Computed values

Ge2Se3 (space group Cmc21) was studied in HSE06 with spin-orbit coupling, where its difference between the direct and fundamental band gaps (HSE06+SOC) equals 0.06 eV and its SOC-induced band gap narrowing (HSE06) equals 0.02 eV.
Within r2SCAN meta-GGA, Mg3InSb3 (space group #10) is found to have a formation energy of -0.38 eV atom⁻¹.
Within DFT (PBEsol), Y3InN (space group Pm-3m) is found to have a phonon-limited resistivity along the most conductive direction at 300 K of 22.59 μΩ cm, a ratio of the largest to the smallest principal resistivity of 1.00 and a ρ(300 K) for 8 nm × 8 nm wire of 48.0 μΩ cm.
Within HSE06 hybrid DFT, BiAlSeCl4 (space group #82) is found to have a computed electronic band gap of 3.42 eV.
Within r2SCAN+rVV10, CsSb (space group #139) is found to have a main component Vzz of the antimony EFG tensor of -43.76 10²¹ V/m² and a ¹²¹Sb NQR frequency ν2 (±3/2 ↔ ±5/2) of 168.43 MHz.
Within r2SCAN meta-GGA, InBO2 (space group R-3m) is found to have a ρ of 3.46 g/cc, an energy above the convex hull of competing phases of 20 meV atom⁻¹ and an energy of cohesion of 5.56 eV atom⁻¹.
Within r2SCAN+rVV10, Ca2In (space group Pnma) is found to have a formation energy of -0.47 eV atom⁻¹.
NbTcSb (space group #216) was studied in r2SCAN meta-GGA, where its formation energy equals -0.14 eV atom⁻¹.
CsCoTi2O6 (space group #162) was studied in r2SCAN+rVV10, where its ρ equals 4.12 g/cc, its energy above the convex hull of competing phases equals 58 meV atom⁻¹ and its energy of cohesion equals 5.92 eV atom⁻¹.
Pb2LuSbO6 (space group #12) was studied in r2SCAN meta-GGA, where its formation energy equals -2.06 eV atom⁻¹.
Ba2CaHg2 (space group #127) was studied in r2SCAN+rVV10, where its planar-surface αs equals 38 %, its −ε1/ε2 at 555 nm equals 1.03, its reflectivity at 555 nm equals 62 %, its luminous transmittance in daylight (10 nm film) equals 52 %, its 555 nm reflectivity contrast between light polarizations equals 11 points and its Ep,mid/Ep,max of the three principal plasma energies equals 0.90.
SrCdSbP (space group P4/nmm) was studied in r2SCAN+rVV10, for the best-conducting or the mean polarisation, where its Epl of the lowest plasmon mode (best-conducting or average polarization) equals 13.52 eV.
Within rev-vdW-DF2, rock-salt CdTe (space group #225) is found to have a formation energy of -0.28 eV atom⁻¹. In experiments on CdTe (F-43m), the formation enthalpy is -99.6 kJ/mol (298 K).
Within r2SCAN meta-GGA, RbGeH3 (space group R3m) is found to have a ρ of 2.54 g/cc, an energy above the convex hull of competing phases of 24 meV atom⁻¹ and an energy of cohesion of 2.50 eV atom⁻¹.
Within DFT (PBEsol), Eu2SnCl6 (space group #189) is found to have a Hubbard-I f-to-conduction-band excitation energy of 3.1 eV.
NaLi2Bi3 (space group #164) was studied in r2SCAN meta-GGA, where its ρ equals 7.02 g/cc, its energy above the convex hull of competing phases equals 50 meV atom⁻¹, its energy of cohesion equals 2.21 eV atom⁻¹ and its Fermi-level density of states equals 0.03 per eV per atom.